crystal  space group  case  functional  remark  result
Sr₂CuGaO₃S  P4/nmm, No. 129  O-on-S antisite  DFT-HSE06  further charges may be stable  (0/−2) level relative to the valence band maximum 1.45 eV; (0/−2) level's depth below the conduction band minimum 0.61 eV
antifluorite dipotassium telluride  -  Ba on the K site  r2SCAN+rVV10 with HSE06 band edges  -  (+1/0) level relative to the valence band maximum 2.85 eV; (+1/0) level's depth below the conduction band minimum 0.14 eV
Zn₄P₆ON₁₂  I4̄3m, No. 217  C on the O site  DFT-HSE06  -  (+1/0) level relative to the valence band maximum 0.68 eV; (+1/0) level's depth below the conduction band minimum 3.96 eV; (0/−1) level relative to the valence band maximum 1.63 eV; (0/−1) level's depth below the conduction band minimum 3.01 eV; (−1/−2) level relative to the valence band maximum 2.74 eV; (−1/−2) level's depth below the conduction band minimum 1.90 eV
Y₂MoO₃(SeO₃)₃  P1̄, No. 2  Nb on the Mo site  DFT-HSE06  -  (+1/−1) level relative to the valence band maximum 1.34 eV; (+1/−1) level's depth below the conduction band minimum 2.84 eV
Sr₃Te₂S  I4/mmm, No. 139  N on the Te site  DFT-HSE06  -  (0/−1) level relative to the valence band maximum 1.19 eV; (0/−1) level's depth below the conduction band minimum 1.31 eV
hafnium(IV) oxide  Pca2₁, No. 29  Zr–vacancy complex (Zr_Hf–V_O)  PBE0  -  (+2/+1) level relative to the valence band maximum 4.07 eV; (+1/0) level relative to the valence band maximum 4.22 eV; (0/−1) level relative to the valence band maximum 5.61 eV; (−1/−2) level relative to the valence band maximum 5.83 eV
ZnTe  F-43m  vacancy of Te next to a vacancy of Zn  DFT-r2SCAN  -  (0/−2) level relative to the valence band maximum 1.27 eV
Nb₂Pd₃Se₈  Pbam, No. 55  W on the Nb site  r2SCAN with HSE06 band edges  further charges may be stable  (+1/0) level relative to the valence band maximum 0.97 eV; (+1/0) level's depth below the conduction band minimum 0.04 eV
InGaZnO4  P2/m  Sn on In's site next to W on In's site, an ordered alloy  DFT-HSE06  -  (+3/+2) level relative to the valence band maximum 2.27 eV; (+3/+2) level's depth below the conduction band minimum 0.71 eV
barium hydroxide bromide  Pnma, No. 62  Br vacancy  DFT-HSE06  -  (+1/0) level relative to the valence band maximum 4.62 eV; (+1/0) level's depth below the conduction band minimum 1.13 eV; (0/−1) level relative to the valence band maximum 5.39 eV; (0/−1) level's depth below the conduction band minimum 0.36 eV
Ag₂InGaTe₄  I4̄, No. 82  Ag vacancy, crystallographic site 2a located at 0, 0, 0  DFT-HSE06  -  (0/−1) level relative to the valence band maximum 0.04 eV; (0/−1) level's depth below the conduction band minimum 1.09 eV
P₄ON₆  Pnnm, No. 58  Cl on the O site  r2SCAN with HSE06 band edges  -  (+1/0) level relative to the valence band maximum 2.73 eV; (+1/0) level's depth below the conduction band minimum 3.29 eV; (0/−1) level relative to the valence band maximum 2.92 eV; (0/−1) level's depth below the conduction band minimum 3.10 eV
bixbyite In2O3  Ia-3  F on O's site next to Mo on In's site  DFT-HSE06  -  (+4/+3) level relative to the valence band maximum 1.30 eV; (+4/+3) level's depth below the conduction band minimum 1.30 eV; (+3/+2) level relative to the valence band maximum 1.98 eV; (+3/+2) level's depth below the conduction band minimum 0.62 eV
In₆WO₁₂  R3̄, No. 148  Cl on the O site, Wyck. 18f, x/a = 0.02, y/b = 0.18, z/c = 0.88  DFT-HSE06  further charges may be stable  (+1/0) level relative to the valence band maximum 3.69 eV; (+1/0) level's depth below the conduction band minimum 0.07 eV
wurtzite AlN  P63mc  B on Al's site next to O on N's site  PBE0  -  (+1/0) level relative to the valence band maximum 5.13 eV; (0/−1) level relative to the valence band maximum 5.45 eV
Ac₃Si₂S₈I  C2/c, No. 15  I-on-S antisite, Wyck. 8f, x/a = 0.07, y/b = 0.15, z/c = 0.54  DD-RSH-CAM  -  (+1/−1) level relative to the valence band maximum 2.94 eV; (+1/−1) level's depth below the conduction band minimum 1.67 eV
Cd₃Se₂S  Cc, No. 9  native Se interstitial  r2SCAN+rVV10 with HSE06 band edges  -  (+2/+1) level relative to the valence band maximum 0.09 eV; (+2/+1) level's depth below the conduction band minimum 1.60 eV; (+1/0) level relative to the valence band maximum 0.46 eV; (+1/0) level's depth below the conduction band minimum 1.23 eV
Mg2Si2AsP3  C2  Si on Mg's site  DFT-HSE06  -  (+2/+1) level relative to the valence band maximum 1.29 eV; (+2/+1) level's depth below the conduction band minimum 0.65 eV; (+1/0) level relative to the valence band maximum 1.53 eV; (+1/0) level's depth below the conduction band minimum 0.40 eV
Rb2In2(Te4O10)(TeO3)2  P-1  F on O's site, site 2i at 0.27 0.89 0.15  DFT-HSE06  further charges may be stable  (+1/−1) level relative to the valence band maximum 3.19 eV; (+1/−1) level's depth below the conduction band minimum 1.12 eV
Cu2B2SeS3  C2  F on Se's site  r2SCAN with HSE06 band edges  -  (−2/−3) level relative to the valence band maximum 2.51 eV; (−2/−3) level's depth below the conduction band minimum 0.06 eV
Zn₂OS  I4̄2d, No. 122  S vacancy  DD-RSH-CAM  further charges may be stable  (+2/0) level relative to the valence band maximum 2.39 eV; (+2/0) level's depth below the conduction band minimum 0.94 eV
2H beta-cuprous thiocyanate  -  Mg on the Cu site  r2SCAN with HSE06 band edges  further charges may be stable  (+1/−1) level relative to the valence band maximum 1.28 eV; (+1/−1) level's depth below the conduction band minimum 1.92 eV
alpha-tellurium(IV) oxide  P4₁2₁2, No. 92  native O interstitial  DFT-HSE06  further charges may be stable  (0/−2) level relative to the valence band maximum 1.66 eV; (0/−2) level's depth below the conduction band minimum 2.50 eV
langasite-type Ca₃Al₃NbSi₂O₁₄  -  Si vacancy  r2SCAN with HSE06 band edges  further charges may be stable  (0/−1) level relative to the valence band maximum 2.67 eV; (0/−1) level's depth below the conduction band minimum 2.92 eV; (−1/−2) level relative to the valence band maximum 2.91 eV; (−1/−2) level's depth below the conduction band minimum 2.68 eV; (−2/−3) level relative to the valence band maximum 3.96 eV; (−2/−3) level's depth below the conduction band minimum 1.63 eV
bismuth tungsten oxide  Aea2, No. 41  O vacancy, Wyckoff site 8b, x = 0.23, y = 0.25, z = 0.71  r2SCAN with HSE06 band edges  further charges may be stable; By its imaginary polar vibration the perfect crystal would distort at 0 K, and these numbers are for the undistorted form  (+2/0) level relative to the valence band maximum 2.73 eV; (+2/0) level's depth below the conduction band minimum 0.57 eV
InGa₃O₆  Cm, No. 8  Sn on the In site  r2SCAN with HSE06 band edges  The perfect crystal gains by a distortion that a defect or a carrier set off in another calculation, so it is probably unstable at 0 K, and these numbers are for the undistorted form  (+1/0) level relative to the valence band maximum 3.33 eV; (+1/0) level's depth below the conduction band minimum 0.02 eV
SrCaO2  I41/amd  O vacancy  r2SCAN with HSE06 band edges  further charges may be stable  (+2/+1) level relative to the valence band maximum 2.33 eV; (+2/+1) level's depth below the conduction band minimum 2.69 eV; (+1/0) level relative to the valence band maximum 3.97 eV; (+1/0) level's depth below the conduction band minimum 1.05 eV
BaLa2PtO5  P4/mbm  Ba vacancy  DFT-HSE06  further charges may be stable  (−1/−2) level relative to the valence band maximum 0.49 eV; (−1/−2) level's depth below the conduction band minimum 3.18 eV
zincite (zinc monoxide)  -  Cu–S complex (Cu_Zn–S_O)  DFT-HSE06  Cu_Zn–S_O can rearrange into a lower defect; at or just beyond a band edge in HSE06  (0/−1) level relative to the valence band maximum 2.60 eV; (0/−1) level's depth below the conduction band minimum -0.07 eV
orthorhombic LaInO3  Pnma  Sn on In's site  DFT-HSE06  further charges may be stable  (+1/0) level relative to the valence band maximum 4.29 eV; (+1/0) level's depth below the conduction band minimum 0.01 eV
C₁₇H₁₆N₂  P1̄, No. 2  C vacancy, on the 2i (0.15, 0.85, 0.67) site  DFT-HSE06  -  (0/−1) level relative to the valence band maximum 3.41 eV; (0/−1) level's depth below the conduction band minimum 0.17 eV
antifluorite diberyllium carbide  -  vanadium on the Be site  r2SCAN with HSE06 band edges  -  (+3/+2) level relative to the valence band maximum 0.28 eV; (+3/+2) level's depth below the conduction band minimum 1.63 eV; (+2/+1) level relative to the valence band maximum 0.57 eV; (+2/+1) level's depth below the conduction band minimum 1.34 eV; (+1/0) level relative to the valence band maximum 1.63 eV; (+1/0) level's depth below the conduction band minimum 0.28 eV